Task: estimate the r²SCAN result for Ru-99 Moessbauer spectrometry of monoclinic Cu2RuO5 (#12).
Answer: Ru isomer shift relative to Ru metal 0.36 mm/s, Ru quadrupole coupling constant -0.25 mm/s, ruthenium electric field gradient (Vzz) -3.28 ×10²¹ V/m² and EFG asymmetry (Ru) 0.66

Q: What does r²SCAN give for Ru-99 Moessbauer spectrometry of hexagonal Sc3Ru3SiP2 (#189)?
A: The Ru isomer shift relative to Ru metal is -0.34 mm/s, the Ru quadrupole coupling constant is 0.25 mm/s, the ruthenium electric field gradient (Vzz) is 3.26 ×10²¹ V/m² and the EFG asymmetry (Ru) is 0.19.

Task: estimate the r²SCAN result for Ru-99 Moessbauer spectrometry of tetragonal MoRu4Al3 (#123).
Answer: Ru isomer shift relative to Ru metal -0.31 mm/s, Ru quadrupole coupling constant 0.21 mm/s, ruthenium electric field gradient (Vzz) 2.65 ×10²¹ V/m² and EFG asymmetry (Ru) 0.06

Task: estimate the r²SCAN result for the 99Ru Mössbauer spectrum of Nb2MoRu (P4/mmm).
Answer: Ru isomer shift relative to Ru metal -0.02 mm/s, Ru quadrupole coupling constant -0.38 mm/s, ruthenium electric field gradient (Vzz) -4.89 ×10²¹ V/m² and EFG asymmetry (Ru) 0.00

Task: estimate the r²SCAN result for Ru-99 Moessbauer spectrometry of tetragonal ZrCoRu2B (#123).
Answer: Ru isomer shift relative to Ru metal -0.18 mm/s, Ru quadrupole coupling constant -0.68 mm/s, ruthenium electric field gradient (Vzz) -8.79 ×10²¹ V/m² and EFG asymmetry (Ru) 0.84

Q: What does r²SCAN give for the 99Ru Mössbauer spectrum of Y5RuAg2 (Pbam)?
A: The Ru isomer shift relative to Ru metal is 0.23 mm/s, the Ru quadrupole coupling constant is 1.11 mm/s, the ruthenium electric field gradient (Vzz) is 14.4 ×10²¹ V/m² and the EFG asymmetry (Ru) is 0.97.

Task: estimate the r²SCAN result for Ru-99 Moessbauer spectrometry of tetragonal Y4RuAu3 (#123).
Answer: Ru isomer shift relative to Ru metal -0.17 mm/s, Ru quadrupole coupling constant 0.20 mm/s, ruthenium electric field gradient (Vzz) 2.54 ×10²¹ V/m² and EFG asymmetry (Ru) 0.00

Task: estimate the r²SCAN result for Ru-99 Moessbauer spectrometry of cubic MnRuIrAl (#216).
Answer: Ru isomer shift relative to Ru metal -0.37 mm/s, Ru quadrupole coupling constant 0.00 mm/s, ruthenium electric field gradient (Vzz) 0.009 ×10²¹ V/m² and EFG asymmetry (Ru) 0.00